| formula | symmetry | system | theory | remark | result |
|---|---|---|---|---|---|
| Pt₃CaSi(100) surface | I4mm | 4.0 Å film | r2SCAN meta-GGA | doubtful | density of electronic states g(E) within roughly 0.2 eV on either side of the Fermi level 0.167 states/eV per atom |
| Hf4GaAsN2 | P-6m2 | (11-20) surface, 4.9 Å film | HSE06 hybrid DFT | - | density of electronic states g(E) within roughly 0.2 eV on either side of the Fermi level 0.354 states/eV per atom |
| Ga₂Ta₃Zr(110) surface | Fmm2 | 6.7 Å film | AM05 | - | density of electronic states g(E) within roughly 0.2 eV on either side of the Fermi level 0.920 states/eV per atom |
| Zn₂AgMg | I4̄m2 | - | DFT-LDA | - | density of electronic states g(E) within roughly 0.2 eV on either side of the Fermi level 0.247 states/eV per atom; mean magnitude of the group velocity on the Fermi surface 11.14 10⁵ m/s |
| ZnMgSrGe₂(100) surface | I4̄m2 | 8.8 Å film | r2SCAN meta-GGA | - | density of electronic states g(E) within roughly 0.2 eV on either side of the Fermi level 0.317 states/eV per atom |
| Ca2Pt2Ge | Fdd2 | - | r2SCAN meta-GGA | - | density of electronic states g(E) within roughly 0.2 eV on either side of the Fermi level 0.365 states/eV per atom |
| BiSnSc₄N₂ | P6̄m2 | - | r²SCAN+D3(BJ) | - | density of electronic states g(E) within roughly 0.2 eV on either side of the Fermi level 0.447 states/eV per atom |
| AlGa₂Sr(110) surface | Pnma | 9.1 Å film | r2SCAN meta-GGA | - | density of electronic states g(E) within roughly 0.2 eV on either side of the Fermi level 0.411 states/eV per atom |
| Ni2AgAl3 | P3m1 | (11-20) surface, 6.9 Å film | GAM | doubtful | density of electronic states g(E) within roughly 0.2 eV on either side of the Fermi level 0.519 states/eV per atom |
| AlRu₂Nb | P4/mmm | - | r²SCAN+rVV10 | - | density of electronic states g(E) within roughly 0.2 eV on either side of the Fermi level 0.289 states/eV per atom; mean magnitude of the group velocity on the Fermi surface 4.684 10⁵ m/s |
| NiPd₂ | I4/mmm | - | WC | - | density of electronic states g(E) within roughly 0.2 eV on either side of the Fermi level 1.516 states/eV per atom; mean magnitude of the group velocity on the Fermi surface 2.907 10⁵ m/s; spin polarization near the Fermi level -68.17 %; largest atomic spin magnetic moment 0.886 μB |
| Au₅PdCa₆(010) surface | Cmmm | 15.1 Å film | HISS | - | density of electronic states g(E) within roughly 0.2 eV on either side of the Fermi level 0.477 states/eV per atom |
| Ru₂WTa₃ | P4/mmm | - | HSE06 hybrid DFT | - | density of electronic states g(E) within roughly 0.2 eV on either side of the Fermi level 0.495 states/eV per atom |
| SnBa₃N(112̄0) surface | P6₃/mmc | 11.3 Å film | rev-vdW-DF2 | - | density of electronic states g(E) within roughly 0.2 eV on either side of the Fermi level 0.817 states/eV per atom |
| InLa₈Mg₂(110) surface | C2/m | 10.4 Å film | r2SCAN meta-GGA | - | density of electronic states g(E) within roughly 0.2 eV on either side of the Fermi level 1.317 states/eV per atom |
| CoPdAs6 | C2/m | (100) surface, 8.4 Å film | DFT-LDA | - | density of electronic states g(E) within roughly 0.2 eV on either side of the Fermi level 0.265 states/eV per atom |
| Al₂Fe₃B₂(110) surface | Cmmm | 8.5 Å film | optB88-vdW | - | density of electronic states g(E) within roughly 0.2 eV on either side of the Fermi level 0.669 states/eV per atom; spin polarization near the Fermi level -14.87 %; largest atomic spin magnetic moment 2.078 μB |
| RuMo₄Nb₅(110) surface | P4/mmm | 9.0 Å film | HSE06 hybrid DFT | - | density of electronic states g(E) within roughly 0.2 eV on either side of the Fermi level 0.653 states/eV per atom |
| NiV | - | (110) surface slab, about 9 Å thick ({100} on the underlying cubic axes), with Pt for the outermost Ni | GGA-PBEsol | - | density of electronic states g(E) within roughly 0.2 eV on either side of the Fermi level 1.206 states/eV per atom |
| In₂IrLa(001) surface | Cmcm | 4.1 Å film | r²SCAN-L | - | density of electronic states g(E) within roughly 0.2 eV on either side of the Fermi level 1.373 states/eV per atom |
| GaNb₄C₂P | P6̄m2 | - | optB88-vdW | - | density of electronic states g(E) within roughly 0.2 eV on either side of the Fermi level 0.385 states/eV per atom |
| nickel monosilicide | - | (001) surface slab, about 8 Å thick, with Ti for the outermost Ni | vdW-DF-cx | - | density of electronic states g(E) within roughly 0.2 eV on either side of the Fermi level 0.698 states/eV per atom |
| CuUSb₂ | P4/nmm | - | r2SCAN meta-GGA | - | density of electronic states g(E) within roughly 0.2 eV on either side of the Fermi level 0.803 states/eV per atom; spin polarization near the Fermi level 73.48 %; largest atomic spin magnetic moment 2.417 μB |
| Ni₂PtSi₃(112̄0) surface | R3m | 5.6 Å film | r2SCAN meta-GGA | - | density of electronic states g(E) within roughly 0.2 eV on either side of the Fermi level 0.408 states/eV per atom |